First-principles data

| crystal | symmetry | case | functional | mean surface energy [J/m²] | mean tensile surface stress averaged over directions [N/m] |
|---|---|---|---|---|---|
| Y3Mg3RhCuZn | P-6 | (11-20) surface, ending in 2 Mg over RhCuZn and, on the other side, ending in Mg over Y | DFT-r2SCAN | 1.13 | 0.9 |
| Sc3ZnAl3Ge2 | P-62m | (11-20) surface, ending in half a plane of Al over ZnGe2 and, on the other side, ending in half a plane of Al over Al | DFT-r2SCAN | 1.32 | 1.0 |
| (101) Hf$_{2}$Au surface | I4/mmm, #139 | terminated by Au over Hf and, on the other side, terminated by Hf over Hf | DFT-r2SCAN | 2.17 | 2.0 |
| (001) YIrO$_{5}$ surface | C2/c, #15 | terminated by YO over O and, on the other side, terminated by O over O and Ir | DFT-r2SCAN | 0.97 | -0.3 |
| (110) A15 Zr$_{3}$Sn surface | - | terminated by Sn over Zr and, on the other side, terminated by Zr over Zr and Zr | DFT-r2SCAN | 1.66 | 1.6 |
| Y10IrAl3 | P63/mmc | (0001) surface, ending in Y over 3 Y and, on the other side, ending in 3 Y over Y3IrAl3 | DFT-r2SCAN | 1.23 | 0.9 |
| (001) MnNbVSe$_{4}$ surface | Cm, #8 | terminated by Se over MnSe and, on the other side, terminated by V over Se | DFT-r2SCAN | 0.91 | 0.9 |
| (01-12) Sr$_{3}$Ag$_{2}$ surface | R-3, #148 | terminated by Ag over Sr and, on the other side, terminated by Sr over SrAg | DFT-r2SCAN | 0.53 | 0.3 |
| (101) C11b Zr$_{2}$Pd surface | - | terminated by Zr over Zr and, on the other side, terminated by Pd over Zr | DFT-r2SCAN | 1.98 | 1.7 |
| (10-1) Zr$_{2}$TiPd$_{4}$As$_{4}$ surface | Pm, #6 | terminated by As over Pd and, on the other side, terminated by Pd over Pd, As, Pd and Ti | DFT-r2SCAN | 1.22 | 0.8 |
| MnCo3Al2 | P-3m1 | (10-11) surface, ending in half a plane of Co over 3 Al and, on the other side, ending in half a plane of Co over Mn2Al | DFT-r2SCAN | 2.68 | 1.0 |
| BaPtGa3 | I4mm | (101) surface, ending in half a plane of Ba over Ga and Pt and, on the other side, ending in half a plane of Ba over Ga and Ga | DFT-r2SCAN | 0.89 | 1.3 |
| (001) CaMnSb$_{2}$ surface | P4/nmm, #129 | terminated by 2 Sb over Ca and, on the other side, terminated by Ca over Sb | r2SCAN+rVV10 | 1.07 | 0.9 |
| (211) BaPt$_{4}$Ge$_{12}$ surface | Im-3, #204 | terminated by Ge over Pt (out of Pt$_{2}$Ge$_{2}$), Ge, Ge and Ge and, on the other side, terminated by Ge over PtGe$_{2}$ (out of Pt$_{2}$Ge$_{2}$) and Ge | DFT-r2SCAN | 1.06 | -0.1 |
| (310) Sr$_{4}$Bi$_{3}$ surface | I-43d, #220 | terminated by SrBi$_{2}$ over 2 Sr and, on the other side, terminated by Sr over Bi | r2SCAN+rVV10 | 0.64 | 0.4 |
| (100) ordered W$_{0.5}$Mo$_{2.5}$Al surface | P-4m2, #115 | terminated by half a layer of Mo over WMoAl and, on the other side, terminated by half a layer of Mo over Mo$_{2}$Al | DFT-r2SCAN | 2.99 | 2.3 |